{"formula": "aqueous Si(OH)3-OSiH3 + HF2⁻ reaction (Si–O cleavage, SiO2 cluster model)", "case": "associative attack at 1 molar etchant, with 2 more water molecules included explicitly", "xc": "LC-ωPBE-D3(BJ)/SMD//B3LYP-D4", "remark": "this method missed its lab check", "Gibbs free energy of the reactant complex relative to the separated reactants at 25 °C [kJ mol⁻¹]": 4.7, "first transition-state free energy referenced to the reactants at infinite separation (silicon–fluorine bond formation, 25 °C) [kJ mol⁻¹]": 45.9, "G(first intermediate, adduct) − G(separated reactants) at 25 °C [kJ mol⁻¹]": 30.9, "free energy of the hydrogen-transfer transition state TS2 with respect to the isolated reactants at 25 °C [kJ mol⁻¹]": 40.7, "relative Gibbs energy of the adduct INT2 (25 °C, separated reactants as zero) [kJ mol⁻¹]": 39.9, "G_rel of the 3rd TS (Si-O bond-breaking step, T = 25 °C, zero at isolated reactants) [kJ mol⁻¹]": 49.1}
{"formula": "CH3C(C)OH/Cu(111)", "xc": "rev-vdW-DF2", "remark": "this method missed its lab check", "ΔE_form with CH4, H2O and H2 gases as the energy reference [eV]": 3.86}
{"formula": "zinc- and titanium-codoped wurtzite AlN, with 8.33% and 8.33% of cation sites occupied, respectively", "case": "(0001) film, +3% epitaxial strain, one Al40Zn4Ti4N48 SQS supercell, single-domain state", "xc": "r²SCAN", "remark": "the same calculation in r2SCAN+rVV10 missed its lab check", "d33,eff of a clamped film along the film normal [pm/V]": 10.00}
{"formula": "a-Si3N4 with an areal density of 4.3 per nm² for NH2 and 4.3 per nm² for NH", "case": "reaction [C4H7O2]* + Ru(EtCp)2 → EtCp* + [C4H7O2]Ru(EtCp) (Ru(EtCp)2 = bis(ethylcyclopentadienyl)ruthenium) at a full inhibitor layer of butanoic acid (bound by nPrCOOH + NH2* → C4H7O2* + NH3; 4.3 per nm²), at a gas pressure of 10 Pa, in a 1.16 nm² simulation cell", "xc": "transition-state theory on rev-vdW-DF2//r²SCAN+rVV10", "remark": "not checked against measurements; from a constrained structure, not a true saddle; its edge-sharing tetrahedra may be unusually reactive; one patch of a glass that a learned potential made; the slab has a lower form; with estimated vibrations", "log10 of the rate constant from the adsorbed state in s⁻¹ at 250 °C": -66.9}
{"formula": "4H-SiC", "sg": "P63mc, No. 186", "case": "Au incorporated on the Si sublattice (Au_Si), at the h site of Si, total magnetic moment 2 μ_B for q = +1 and 3 μ_B for q = 0", "xc": "DD-r²SCAN", "remark": "such barriers missed their lab check, and real ones can be far lower", "Marcus-theory energy barrier to hole capture, initial charge 0 [eV]": 0.14}
{"formula": "near-interfacial nitrogen vacancy in the Al2O3/Al0.25Ga0.75N(0001) system", "case": "interface 1: Al2O3 on the (0001) Ga-terminated face of Al0.25Ga0.75N, site 1.5 Å into the Al0.25Ga0.75N, 1 Al + 3 Ga bonded", "xc": "HSE", "remark": "one site in one model; one charge is only metastable; the defect moves or rebonds away from this site; this method missed its lab check", "Fermi level above the amorphous Al2O3 VBM at which charge states +1 and -1 have equal formation energy [eV]": 3.97, "E_c − E(+1/-1), amorphous Al2O3 [eV]": 1.47}
{"formula": "B2H6 adsorbed on a free monolayer of MoS2", "case": "coverage 0.72 per nm², intact", "xc": "r²SCAN+rVV10", "smallest interatomic distance between non-bonded adsorbate H and surface S atoms [angstrom]": 2.95, "largest change in d(B–H) from the free to the adsorbed molecule [angstrom]": 0.003}
{"formula": "HF attack on a Si(OH)2F-OSi(OH)3 cluster representing SiO2 with Si–O bond rupture in aqueous medium", "case": "associative attack at 1 molar etchant, with 3 more water molecules included explicitly", "xc": "B3LYP-D4/C-PCM", "remark": "this method missed its lab check", "Gibbs free energy increase at 25 °C between the two points that define the ωB97M-V barrier [kJ mol⁻¹]": 29.0}
{"formula": "amorphous TiO2 with 4.1 OH per nm²", "case": "reaction MoCl5 → MoCl4* + Cl* (with one of the surface's O pulled off it and onto the Mo), 1.46 nm² cell", "xc": "HSE06-D3(BJ)//r²SCAN+rVV10", "remark": "r2SCAN+rVV10 missed its lab check on barriers; a higher saddle may lie on the way; includes a surface proton's move; one patch of a glass that a learned potential made; other bonds change too", "activation barrier from the adsorbed state [eV]": 0.05}
{"formula": "ordered Ga0.125Al0.875N", "sg": "Cm, No. 8", "case": "La incorporated on the Ga sublattice (La_Ga), atomically ordered alloy", "xc": "HSE", "remark": "less sure for a partly filled d or f shell; the host's gap may be too narrow", "ε(0/+1) − E_v [eV]": 0.62, "E_c − ε(0/+1) [eV]": 4.61}
{"formula": "free pair of neutral hydrogen and nickel atoms", "case": "b = 0 trajectory on the lowest electronic state found, as a function of relative translational energy", "xc": "scalar-relativistic MP2", "remark": "not checked against measurements", "r_min at 1000 eV [angstrom]": 0.1565, "r_min at 3000 eV [angstrom]": 0.0781}
{"formula": "wurtzite-type AlN with lanthanum on 8.33% of the cation sites, segregated to every second (0001) plane", "case": "fully relaxed Al44La4N48 supercell", "xc": "HSE", "longitudinal wave velocity along the c axis at constant electric displacement [km/s]": 10.01}